## NbReSe4 (Pm)
rVV10 results
lowest zone-centre optic mode frequency (negative when imaginary): 100.5 cm⁻¹

## CaNi5Se6 (C2/m)
PET-OMat-S (machine-learned potential) results
lowest zone-centre optic mode frequency (negative when imaginary): 43.35 cm⁻¹

## barium titanium trisulfide (P3m1)
DFT (PBEsol) results
lowest zone-centre optic mode frequency (negative when imaginary): 96.80 cm⁻¹

## CrNi2Te4 (C2/m)
MACE-MPA-0 (machine-learned potential) results
lowest zone-centre optic mode frequency (negative when imaginary): 58.82 cm⁻¹